- Ba₂BiN₄V (space group P4mm), under 4 GPa: PBEsol average DOS within approximately ±0.2 eV of the Fermi level 0.175 states/eV per atom
- CaCd2O3 (space group Cmmm): r2SCAN volume per atom 14.9 Å³ per atom
- Cd₄SSeTe₂ (space group P4̄m2): SevenNet-l3i5 (machine-learned potential) bulk modulus 40 GPa
- GeSc₂SiZn₂ (space group P6̄m2): PET-OMat-S (machine-learned potential) bulk modulus 86 GPa
- CrNb₇ (space group I4/mmm): HSEsol calculated VBM–CBM gap 0.00 eV
- O₁₅SrV₁₀ (space group Cmce), +3% [010] uniaxial strain: r2SCAN (remark: doubtful) lowest optical-branch frequency at the BZ center (negative for an imaginary mode) 37.18 cm^-1
- BaMnAs (space group P4/nmm), at 4.5 GPa: PET-OMat-S (machine-learned potential) C11 121.1 GPa, C12 54.01 GPa, C13 50.97 GPa, C33 95.07 GPa, C44 -2.54 GPa
- AgLi2IrH6 (space group P-3m1): PBEsol (remark: without LO-TO splitting) top zone-centre optical mode 2030 cm^-1
- Pb₄STe₃ (space group R3̄m): r2SCAN calculated min. direct gap 0.679 eV
- Cs₂F₆FeRb (space group I4/m): r2SCAN calculated VBM–CBM gap 2.71 eV
- Ag₄Ca₂Cd₃Mg (space group P4̄m2): r2SCAN volume per atom 23.2 Å³ per atom
- BiSbU (space group P4/nmm), (100)-plane biaxial strain: +2.4%: PBEsol c 8.852 Å, crystallographic density Dx 11.34 g/cm3, ⟨dNN⟩ 3.101 Å, minimum distance from Bi to its nearest neighbors 3.070 Å, d_max from Bi to its first coordination shell 3.867 Å, out-of-plane strain ε⊥ for the (100) orientation -2.594 %